Computed values

Ag2NiYb2Zn4 in Cm, #8; PET-OMat, Reuss's bound at 300 K (on a structure that the potential relaxed and DFT didn't); K_R (300 K, MLIP) 82 GPa
Bi2CaNa4 in R3m, #160; PET-OMAD, Reuss's bound at 300 K (on a structure that the potential relaxed and DFT didn't); K_R (300 K, MLIP) 20 GPa
AgGe2Tm2 in P4/mbm, #127; a learned potential, Reuss's bound at 300 K, on a structure that the potential relaxed and DFT didn't; K_R (300 K, MLIP) 84.2 GPa
B4CdTc in Pbam, #55; a learned potential, Reuss's bound at 300 K, on a structure that the potential relaxed and DFT didn't; K_R (300 K, MLIP) 209.4 GPa
MgPd6BBi in P42/mmc; a learned potential, Reuss's bound at 300 K, on a structure that the potential relaxed and DFT didn't; K_R (300 K, MLIP) 142.4 GPa
Ge3IrRh4 in Pbam, #55; a learned potential, Reuss's bound at 300 K, on a structure that the potential relaxed and DFT didn't; K_R (300 K, MLIP) 199.4 GPa
SiY3 in Pnma, #62; a learned potential, Reuss's bound at 300 K, on a structure that the potential relaxed and DFT didn't; K_R (300 K, MLIP) 54.3 GPa
Ga2RhY in Cmcm, #63; PET-OMAD, Reuss's bound at 300 K, on a structure that the potential relaxed and DFT didn't; K_R (300 K, MLIP) 92.1 GPa
CoPb3Zr5 in P6_3/mcm, #193; a learned potential, Reuss's bound at 300 K, on a structure that the potential relaxed and DFT didn't; K_R (300 K, MLIP) 108.4 GPa
BrCu5Te2 in Pnma, #62; a learned potential, Reuss's bound at 300 K, on a structure that the potential relaxed and DFT didn't; K_R (300 K, MLIP) 44 GPa
Al2S4Zn in I-42m, #121; PET-OMAD, Reuss's bound at 300 K (on a structure that the potential relaxed and DFT didn't); K_R (300 K, MLIP) 48 GPa
La4Te3 in I-43d, #220; a learned potential, Reuss's bound at 300 K, on a structure that the potential relaxed and DFT didn't; K_R (300 K, MLIP) 65.9 GPa